Q: What does hybrid DFT (HSE06) give for a substitutional Fe impurity at the Co site in Hf3Co2Zn3 (P31m, trigonal) (1 in 6)?
A: The density of states within about 0.4 eV of the Fermi level is 0.449 states/eV per atom.

Q: What does hybrid DFT (HSE06) give for a neutral As antisite on the Sn site (8-fold site) in Sn3As2Se6 (P-3, trigonal) (33-atom cell)?
A: The computed widest gap near the Fermi level is 0.245 eV and the computed gap between filled and empty levels is 0.000 eV.

Task: estimate the hybrid DFT (HSE06) result for a neutral Zn vacancy (9-fold site) in Ni2Zn3Sn2 (P63/mmc) (42-atom cell, from the pure elements) (remark: doubtful: it includes the strain energy of another functional's geometry).
Answer: formation energy 1.05 eV

Q: What does PET-OMat-S (machine-learned potential) give for AuInSSe (Cm, monoclinic)?
A: The volume is 28.5 Å³ per atom.

Q: What does DFT (r2SCAN) give for a neutral Al antisite on the Zn site (site 1 of 2) in Zr4Zn3Al (P4/mmm, tetragonal) (32-atom cell)?
A: The mean outward shift of the defect site's first shell of neighbours is 0.016 Å and the largest shift of a host atom is 0.026 Å.

Task: estimate the MS1 result for Ga4Al2N3As3 (R3, rhombohedral) (remark: doubtful: it includes the strain energy of another functional's geometry).
Answer: formation energy -0.26 eV per atom

Q: What does DFT-PBEsol give for VAlO3 (P21/m, monoclinic) (remark: not the ground state)?
A: The volume is 10.7 Å³ per atom.

Task: estimate the hybrid DFT (HSE06) result for an Al2GeTe(110) slab (I-42d, tetragonal) (10.5 Å film).
Answer: computed band gap 0.94 eV

Q: What does DFT-PBEsol give for Bi3InTe6 (Cmc21, orthorhombic)?
A: The formation energy is -0.13 eV per atom.

Q: What does DFT-PBEsol give for a neutral Hg vacancy (site 1 of 3) in Cd4Hg3ZnS8 (Pm) (32-atom cell, from the pure elements)?
A: The formation energy is 2.66 eV.

Task: estimate the DFT-PBEsol result for V substituting for Al in chalcopyrite AgAlS2 (I-42d) (1 in 8).
Answer: net spin moment of the cell 2 μB and largest spin moment on one atom 1.639 μB

Experiment gives undoped ZnTiO3 (R-3) a band gap of 3.1 eV.
Q: What does WC give for Cd substituting for Zn in ilmenite-type ZnTiO3 (R-3) (25% Cd)?
A: The computed widest gap near the Fermi level is 3.121 eV and the computed gap between filled and empty levels is 3.121 eV.

Task: estimate the hybrid DFT (HSE06) result for a ScZr5Zn4(110) slab (P4/mmm, tetragonal) (9.2 Å film).
Answer: computed band gap 0.00 eV

Task: estimate the DSH result for Hf2S3Se (P3m1).
Answer: computed widest gap near the Fermi level 1.415 eV and computed gap between filled and empty levels 1.415 eV

Task: estimate the r2SCAN+SOC result for a LaYPt2(010) slab (Amm2, orthorhombic) (11.5 Å film).
Answer: density of states within about 0.2 eV of the Fermi level 0.713 states/eV per atom

Q: What does vdW-DF3-opt2 give for a neutral Zn vacancy (site 1 of 2) in Cd3Zn2SeTe4 (R3m, rhombohedral) (40-atom cell)?
A: The computed widest gap near the Fermi level is 0.334 eV and the computed gap between filled and empty levels is 0.000 eV.